Calculated properties

Calculations on Y3Fe4Ga4 (001) (space group #217) (10.9 Å thick layer) with HSE yield a density of states N(E) averaged over approximately EF ± 0.2 eV of 0.369 states/eV per atom, a spin polarization around the Fermi energy of 42.00 % and a maximum spin magnetic moment on a single atom of 2.870 μB. With GAM, we obtain for the (110) surface of InAl5 (space group P4/mmm) (6.3 Å film) (remark: doubtful) a density of states N(E) averaged over approximately EF ± 0.2 eV of 0.409 states/eV per atom.